First-principles data

BPSG with an atomic ratio B:P:Si = 3:2:14 (modeled as Si$_{28}$B$_6$P$_4$O$_{75}$), reaction B-O + H2S → B-SH + H-O of one molecule with one B-O bond, at one 1.38 Å bond picked as typical, with the attacked B bonded to 3 O, and the leaving O to 1 B and 1 P at an angle of 142° to the bond | rev-vdW-DF2 on r2SCAN+rVV10 geometries (remark: not checked against measurements; the glass is a bond-switching model) | energy of the molecule beside the bond before it reacts (relative to the free gas and the empty glass) -0.07 eV
low-density SiO$_2$ glass, reaction Si-O + HCl → Si-Cl + H-O of one molecule with one Si-O bond, at one 1.62 Å bond picked as typical, with the attacked Si bonded to 4 O, and the leaving O to 2 Si at an angle of 129° to the bond | PBE0-D3(BJ) on r2SCAN+rVV10 geometries (remark: not checked against measurements; the glass is a bond-switching model) | energy of the molecule beside the bond before it reacts (relative to the free gas and the empty glass) -0.27 eV
ZrO$_2$ (amorphous), reaction Zr-O + HBr → Zr-Br + H-O of one molecule with one Zr-O bond, at one 1.96 Å bond picked for a low transition state, with the attacked Zr bonded to 6 O, and the leaving O to 2 Zr at an angle of 146° to the bond | r2SCAN on r2SCAN+rVV10 geometries (remark: not checked against measurements; a learned potential made the glass; other bonds change too; the search is unsure in glasses with a metal) | energy of the molecule beside the bond before it reacts (relative to the free gas and the empty glass) 1.65 eV
SiOCN glass (H atomic fraction 11%, model stoichiometry Si$_{40}$O$_{40}$N$_{18}$C$_{10}$H$_{14}$), reaction Si-O + H2S → Si-SH + H-O of one molecule with one Si-O bond, at one 1.68 Å bond picked for a low product, with the attacked Si bonded to 2 O, 1 N and 1 C, and the leaving O to 2 Si at an angle of 153° to the bond | r2SCAN on r2SCAN+rVV10 geometries (remark: not checked against measurements; the glass is a bond-switching model) | energy of the molecule beside the bond before it reacts (relative to the free gas and the empty glass) -0.32 eV